DFT results

According to r2SCAN+rVV10, TaO$_2$(100) on top of Cd(0001) has a W$_{sep}$ of 0.422 J/m2, a closest atomic contact across the interface of 2.45 Å and a contact potential V$_c$ of 0.432 eV.

At the GGA-PBEsol level, hexagonal YNiAl (P$\bar{6}$2m) (partner: Mg(0001)) shows a PBEsol work of adhesion W$_{ad}$ of the interface with Mg(0001) of 1.86 J/m2.

At the r2SCAN+U level, delafossite CuAlO$_2$ (R$\bar{3}$m) shows a ΔE$_f$ of -2.38 eV per atom.

According to r2SCAN+rVV10, NaCl(110) on top of YF$_3$(010) has a W$_{sep}$ of 0.381 J/m2, a closest atomic contact across the interface of 2.21 Å and an interface dipole of -0.440 eV.